{"compound": "amorphous Si3N4 with 4.3 NH2 and 4.3 NH per nm²", "system": "reaction N-H* + MoO2Cl2 → N-MoO2Cl* + HCl at a full inhibitor layer of phenol (bound by phenol → C6H5O* + H*; 1.7 per nm²), less one molecule per cell,, 1.16 nm² cell, gas at 10 Pa", "method": "transition-state theory on HSE06-D3(BJ)//r2SCAN+rVV10", "remark": "not checked against measurements; its edge-sharing tetrahedra may be unusually reactive; one patch of a glass that a learned potential made; the slab has a lower form; with estimated vibrations", "log10(r_net / s⁻¹) per site at 250 °C, competing reactions neglected": 3.5, "log10(r_net / s⁻¹) per site at 400 °C, competing reactions neglected": 3.5, "log10(r_net / s⁻¹) per site at 550 °C, competing reactions neglected": 2.7}
{"compound": "one N atom replacing one O atom in amorphous Ga-Zn oxide (Ga:Zn atomic ratio 1:5)", "system": "4-fold O site, pre-defect Zn–O distances 1.85/1.94/2.02/2.44 Å", "method": "HISS", "remark": "a learned potential made the glass; not checked against measurements, and a related check on crystals missed; a single hole may be bound too weakly; one site in one model; includes a lasting rearrangement of the glass", "trap depth Ec − Et (+/0) [eV]": 1.36, "trap depth Ec − Et (0/−) [eV]": 1.08, "trap level Et − Ev (+/0) [eV]": 2.09, "trap level Et − Ev (0/−) [eV]": 2.36}
{"compound": "Si-doped monoclinic HfO2 (P21/c) with 6.25% of cation sites substituted", "system": "-2% biaxial strain relative to the polar phase's (111) plane, lowest-energy orientation for this phase, one Hf30Si2O64 SQS cell", "method": "DFT (PBEsol)", "remark": "not checked against measurements; the monoclinic phase is strongly distorted", "film energy relative to the polar orthorhombic phase (Pca2_1) film [meV per formula unit]": -36.4}
{"compound": "Mo(110)-(2×1)-O (0.5 ML, threefold hollow sites)", "system": "reaction Hf(NMe2)4 → C8H23HfN4* + H* (by C-H scission, with the H going to the surface's O; Hf(NMe2)4 = tetrakis(dimethylamido)hafnium), 1.12 nm² surface unit cell", "method": "RPBE//r2SCAN+rVV10", "remark": "not checked against measurements; other bonds change too", "reaction energy before product desorption, relative to the separated reactants [eV]": 1.57}
{"compound": "elementary step cyclo[C(CH(CH2)2)CCHC(CH3)(O)CCH]* + O* -> cyclo[C(CH(CH)(CH2))CCHC(CH3)(O)CCH]* + OH* on the Ru(10-15) surface", "method": "RPBE//rev-vdW-DF2", "ΔE‡ from the separately adsorbed reactants [eV]": 1.68}
{"compound": "a-In–Ga–Zn–O with cation ratio In:Ga:Zn = 5:1:6", "system": "O atom (bonded to 1 In and 3 Zn; 3.04 Å from the defect) at an O vacancy holding one H (charge +1; as H on metal; the missing O was bonded to 1 In, 1 Ga and 1 Zn; nearest metals Ga at 1.8 Å, Zn at 2.0 Å, In at 2.5 Å, Zn at 3.3 Å and In at 3.8 Å)", "method": "HSE06 on r2SCAN geometries", "remark": "such values missed their lab check; a learned potential made the glass", "¹⁷O C_Q [MHz]": 1.47}
{"compound": "CrB-type GeY", "system": "c < a < b setting", "method": "RPBE + Boltzmann transport with electron-phonon scattering", "remark": "the same calculation in r2SCAN missed its lab check", "ρa(295 K), phonon-limited [μΩ·cm]": 93.7, "ρb(295 K), phonon-limited [μΩ·cm]": 43.9, "electron-phonon resistivity at 295 K along [001] [μΩ·cm]": 14.7, "resistivity due to phonon scattering at T = 295 K (1/σ_avg, with σ averaged over directions) [μΩ·cm]": 29.6, "electron mean free path at 295 K, ρλ/ρph [nm]": 6.82}
{"compound": "N on O's site in amorphous In-Ga oxide (In:Ga = 3:1)", "system": "charge 0, with N bonded to Ga at 1.95 Å, In at 2.19 Å, In at 2.28 Å, In at 2.44 Å", "method": "DFT (r2SCAN)", "remark": "a learned potential made the glass", "Bader charge on that N atom [e]": -1.22}